When an O atom (bonded to 1 Ga and 2 Zn; 3.89 Å from the defect) at interstitial H (charge -1; as a hydroxyl; nearest metals Zn at 2.5 Å, Ga at 2.5 Å, Zn at 2.6 Å, Ga at 2.7 Å and Zn at 2.8 Å) in amorphous 1:1:2 indium-gallium-zinc oxide is calculated with r2SCAN (remark: not checked against measurements; a learned potential made the glass; metals trap two of the electrons, and in HSE06 such forms are almost never as stable as charge +1; includes a lasting rearrangement of the glass; without the cell's charged background, about 0.2 eV higher per unit of positive charge; with the core hole its sign may differ), the initial-state O 1s core-level binding energy shift relative to the O average in the defect-free film is -0.07 eV and the O 1s BE shift (initial state only, same atom, defective minus pristine) is 0.07 eV. We ran RPBE//r2SCAN+rVV10 on the reaction O-Si(SiCl3)Cl2* + iPrOH → O-Si(SiCl3)Cl(OiPr)* + HCl (co-reactant's ligand exchange; following O-H* + Si2Cl6 → O-Si(SiCl3)Cl2* + HCl; the grafted Si is bonded to one O of the surface; SiCl3 = trichlorosilyl) on α-cristobalite SiO2(101) surface with 4.9 single silanol groups/nm² (1.63 nm² cell) (remark: r2SCAN+rVV10 missed its lab check on barriers; a higher saddle may lie on the way) and found that its reaction barrier with respect to the adsorbed initial state is 0.71 eV, its ETS relative to the separated reactants is 0.66 eV and its activation barrier for the reverse reaction, starting from the adsorbed products is 0.83 eV. We ran RPBE on B on Ge's site next to Si on Ge's site in diamond-cubic Ge (Fd-3m) (at the measured lattice, charge -1, C3v symmetry, local vibrational mode: the 2nd highest of 4, 2-fold degenerate) and found that its harmonic frequency calculated in the 64-atom host supercell with one k-point is 550 cm-1. When a single Ir adatom at a B step (with a triangular microfacet) of Ag(111) is calculated with transition-state theory on PBEsol with r2SCAN+rVV10's prefactor (remark: the same calculation in r2SCAN+rVV10 missed its lab check on barriers; the adatom is metastable, as it's lower once it enters or rearranges the surface; functionals disagree on its spin), the ledge-diffusion hop rate per path along the step bottom at 25 °C is 240 s⁻¹, the ledge-diffusion hop rate per path along the step bottom at 100 °C is 23000 s⁻¹, the ledge-diffusion hop rate per path along the step bottom at 250 °C is 4.3e+06 s⁻¹ and the ledge-diffusion hop rate per path along the step bottom at 400 °C is 7.8e+07 s⁻¹. We ran PBEsol ΔSCF on r2SCAN+rVV10 geometries on an N atom (in C2H6N; bonded to 2 C, and to 2 Rh of the surface) of the adsorbed product of the step SiMe3(NMe2) → SiMe3* + NMe2* on uncovered (111) face of rhodium (coverage 1.01 per nm²) (remark: not checked against measurements; the product may have lower forms) and found that its core-level N 1s binding-energy shift (relative to N bonded to 2 C and Si in gaseous SiMe3(NMe2), after adding the adsorbate-free surface's work function) is 0.03 eV. When cyclo[C(O)CCCHCHCH](ads) → CCCHCHCHCO(ads) on Ir(100) is calculated with rev-vdW-DF2, the C–C separation in the transition state of the bond undergoing scission is 2.01 angstrom, the abs(ν_imag) at the TS, rigid slab is 347 cm-1, the net atomic Bader charges summed over the adsorbate in the transition state is -0.73 e and the ZPE correction to the forward barrier is -0.06 eV. When an O atom (bonded to 1 In and 2 Ga at 1.83 to 2.12 Å) (the higher in coupling of 2 such) in amorphous In-Ga-O with In:Ga = 1:2 (defect-free, quenched sample 8) is calculated with r2SCAN with semicore states (remark: such values missed their lab check; a learned potential made the glass), the ¹⁷O quadrupole coupling constant (C_Q) is 6.25 MHz. When an Y dopant on a Nb site in NbSi2 (P6222) (rich limits set by the pure elements or spontaneous vacancies, ignoring other compounds) is calculated with optB86b-vdW on r2SCAN geometries (remark: not checked against measurements), the dissolution energy of Y from bulk Y (Nb-rich) is 1.47 eV and the dissolution energy of Y from bulk Y (Si-rich) is -0.13 eV. We ran r2SCAN+rVV10 on a surface O atom (bonded to 2 Ta; 2.0 Å below the adsorbate-free surface's top heavy atom) beside the adsorbed product of the step O-H* + O-AlEt2* → (O)2AlEt* + C2H6 (earlier: AlEt3 monomer binds at O-H and loses Et as C2H6) on OH-terminated amorphous Ta2O5 (4.7 OH nm⁻²) (coverage 0.79 per nm²) (remark: one small patch, and a learned potential made the glass; the surface is metastable, as it has a lower form; the product may have lower forms) and found that its d(O–Ta) is 1.92 angstrom. We ran optB88-vdW//rev-vdW-DF2 on Ru(p-cymene)(1,3-cyclohexadiene)* → Ru(cyclo[C(CH(CH2)(CH3))CHCHC(CH3)CHCH])(1,3-cyclohexadiene)* + H* on the Ru(10-15) surface bearing 5.9 CO per nm² (1.69 nm² cell, chd: 1,3-cyclohexadiene, cymene: p-cymene) (remark: the same calculation in rev-vdW-DF2 missed its lab check on clean surfaces' barriers) and found that its TS energy shift, covered minus clean surface, gas-referenced is 1.45 eV. We ran PBEsol on HSE06 geometries on a Mo dopant on an In site adjacent to a Si dopant on an In site in c-In2O3 (charge +2, spin 1, on the In site with 6 O at a mean 2.19 Å and the In site with 6 O at a mean 2.19 Å, about C1 symmetry, nucleus: Mo with 6 O at 1.92 to 2.27 Å, part of the defect and with the most spin) and found that its atomic spin population (Voronoi partitioning) is 1.174 electrons. When the splitting of surface-bound RhF4 into surface-bound RhF3 and F on the Al/Rh-terminated (110) face of RhAl already carrying 7.9 adsorbed carbon atoms per square nanometer (1.01 nm² cell) is calculated with rev-vdW-DF2 (remark: this method missed its lab check on clean surfaces' barriers; the surface itself rearranges; the layer rearranges into a lower form than its reference; the layer has a lower arrangement that the search missed; counts from the reactant's rearranged layer; may include a further rebuilding of the surface; the layer is metastable; no saddle was found on the path; further bonds break past the saddle), the energy of the highest point on the proposed path relative to the adsorbed reactant is 0.00 eV.